Calculated properties

Compound & Symmetry & System & Theory & Remark & Substitution energy [eV] \\
\hline
HfZr5P6 & C2/m & Ti substituting for Zr (site 3 of 3), 1 in 15 & r²SCAN+SOC & doubtful: it includes the strain energy of another functional's geometry & 0.76 \\
chalcopyrite magnesium germanium phosphide & - & Sn-on-P substitution, 1 in 16 & DFT-PBEsol & - & 1.75 \\